DFT results

GaN(10-10) (P63mc)/Na2PtO2(011) (Immm) by r2SCAN+rVV10 with HSE06 band edges -> band offset VBM(GaN) − VBM(Na2PtO2) 0.338 eV, band offset CBM(GaN) − CBM(Na2PtO2) 0.349 eV
SnWO4(010) (Pnna)/Ta3N5(110) (Cmcm) by r2SCAN+rVV10 with HSE06 band edges -> band offset VBM(SnWO4) − VBM(Ta3N5) 0.377 eV, band offset CBM(SnWO4) − CBM(Ta3N5) -0.0798 eV
P63/mmc MgMoN2(0001) on Pnnm OsP2(001) by r2SCAN+rVV10 with HSE06 band edges -> band offset VBM(MgMoN2) − VBM(OsP2) 0.927 eV, band offset CBM(MgMoN2) − CBM(OsP2) 0.829 eV
AlSb(110) (F-43m)/LaCuOSe(100) (P4/nmm) by r2SCAN+rVV10 with HSE06 band edges -> band offset VBM(AlSb) − VBM(LaCuOSe) 0.787 eV, band offset CBM(AlSb) − CBM(LaCuOSe) -0.283 eV
ZnGeAs2(100) (I-42d)/Sr3Sn2O7(100) (Cmcm) by r2SCAN+rVV10 with HSE06 band edges -> band offset VBM(ZnGeAs2) − VBM(Sr3Sn2O7) 3.06 eV, band offset CBM(ZnGeAs2) − CBM(Sr3Sn2O7) -0.0457 eV
NbO2(101) (I41/a)/Ca4As2O(001) (I4/mmm) by r2SCAN+rVV10 with HSE06 band edges -> band offset VBM(NbO2) − VBM(Ca4As2O) -0.618 eV, band offset CBM(NbO2) − CBM(Ca4As2O) -0.961 eV
LuNbO4(010) (C2/c)/GeSb2Te4(0001) (R-3m) by r2SCAN+rVV10 with HSE06 band edges -> band offset VBM(LuNbO4) − VBM(GeSb2Te4) -3.83 eV, band offset CBM(LuNbO4) − CBM(GeSb2Te4) 1.14 eV
VS4(11-1) (C2/c)/MoO3(100) (Pnma) by r2SCAN+rVV10 with HSE06 band edges -> band offset VBM(VS4) − VBM(MoO3) 2.38 eV, band offset CBM(VS4) − CBM(MoO3) 0.736 eV
LaYO3(100) (Pnma)/ScAlN2(010) (Pmc21) [wurtzite (10-10)] by r2SCAN+rVV10 with HSE06 band edges -> band offset VBM(LaYO3) − VBM(ScAlN2) -1.49 eV, band offset CBM(LaYO3) − CBM(ScAlN2) 0.658 eV
InGaP2(001) (P-4m2) [zincblende (100)]/Ar(100) (Fm-3m) by r2SCAN+rVV10 with HSE06 band edges -> band offset VBM(InGaP2) − VBM(Ar) 5.58 eV, band offset CBM(InGaP2) − CBM(Ar) -3.05 eV
WS2(0001) (P63/mmc)/MgO2H2(0001) (P-3m1) by r2SCAN+rVV10 with HSE06 band edges -> band offset VBM(WS2) − VBM(MgO2H2) 0.518 eV, band offset CBM(WS2) − CBM(MgO2H2) -4.52 eV
K2S(110) (Fm-3m)/PbS(110) (Fm-3m) by r2SCAN+rVV10 with HSE06 band edges -> band offset VBM(K2S) − VBM(PbS) -1.47 eV, band offset CBM(K2S) − CBM(PbS) 1.44 eV